crystal & system & theory & remark & adsorption energy (negative if bound) [eV] \\
\hline
NiCp2 adsorbed on bare Mo(110) & coverage 0.89 per nm², intact & rev-vdW-DF2 & the same calculation in r2SCAN+rVV10 missed its lab check; partly dissociated, with a bond stretched by over 18%; at best metastable, as a reacted form is lower in r2SCAN+rVV10 & -5.18 \\